- orthorhombic lanthanum orthotantalate, -1.5% biaxial strain in the (100) plane: DFT-r2SCAN energy relative to the unstrained cell 4.388 meV/atom, mean in-plane stress, positive in tension -3.484 GPa
- MgZrIrIn (space group F$\bar{4}$3m), -1.5% biaxial strain in the (001) plane: DFT (LDA) energy relative to the unstrained cell 2.444 meV/atom, mean in-plane stress, positive in tension -1.475 GPa
- Ag$_2$PtF$_6$ (space group R$\bar{3}$), +1.5% shear strain between [1-100] and [0001]: DFT (LDA) (remark: doubtful: it relaxed to a cell whose proportions differ from the given one's by over 8%) energy relative to the unstrained cell 0.127 meV/atom, shear stress 0.218 GPa
- ordered Sn$_{0.25}$Ge$_{0.75}$ (space group P$\bar{4}$m2), -0.5% biaxial strain in the (001) plane: PET-OMAD-S (machine-learned potential) energy relative to the unstrained cell 0.313 meV/atom, mean in-plane stress, positive in tension -0.392 GPa
- SnGeO4 (space group I-4m2), +1% biaxial strain in the (001) plane: DFT-PBEsol energy relative to the unstrained cell 1.600 meV/atom, mean in-plane stress, positive in tension 2.322 GPa
- gallium sesquitelluride (space group I4$_1$md), +1.5% biaxial strain in the (001) plane: DFT-PBEsol energy relative to the unstrained cell 2.683 meV/atom, mean in-plane stress, positive in tension 0.806 GPa
- LaLu$_3$O$_6$ (space group Pmn2$_1$), +2% biaxial strain in the (100) plane, other dimensions held: DFT-PBEsol (remark: doubtful: two programs disagree under PBEsol) energy relative to the unstrained cell 10.37 meV/atom
- silicon(IV) oxide (space group P2$_1$/c), -2.4% biaxial strain in the (001) plane: DFT-PBEsol energy relative to the unstrained cell 1.020 meV/atom, mean in-plane stress, positive in tension -0.620 GPa